First-principles data

## m-hafnium oxide, Si–W complex (SiHf–WHf), M_tot = 2 μ_B at q = 0, M_tot = 1 μ_B at q = -1, metastable state at q = 0
hybrid DFT (HSE06) results
remark: may be a broken-symmetry spin state
configuration-coordinate difference ΔQ between the q = 0 and q = -1 equilibrium geometries: 1.45 amu^½ Å
ΔR_max between charge states 0 and -1: 0.11 Å

## 4H-silicon carbide, S–N complex (S_C–N_i), at a hexagonal (h) C lattice site, total spin moment 1 μB in the 0 charge state and 0 μB in the -1 charge state, a metastable rather than ground state in the -1 charge state
DFT (r2SCAN) results
remark: one charge is never the lowest (negative U); one charge would lose its carrier to a band
configuration-coordinate difference ΔQ between the q = 0 and q = -1 equilibrium geometries: 0.81 amu^½ Å
ΔR_max between charge states 0 and -1: 0.10 Å

## aluminum nitride, Hf–vacancy complex (HfAl–VN), spin magnetic moments of 1 and 2 μB in charge states +1 and 0, respectively
hybrid DFT (HSE06) results
configuration-coordinate difference ΔQ between the q = +1 and q = 0 equilibrium geometries: 1.49 amu^½ Å
ΔR_max between charge states +1 and 0: 0.10 Å

## diamond cubic Si (Fd-3m), As on Si's site next to interstitial F, net spin 0 μB at charge +2 and 1 μB at charge +1
hybrid DFT (HSE06) results
remark: one charge is never the lowest (negative U); the pair isn't bound at some charges
configuration-coordinate difference ΔQ between the q = +2 and q = +1 equilibrium geometries: 1.80 amu^½ Å
ΔR_max between charge states +2 and +1: 0.23 Å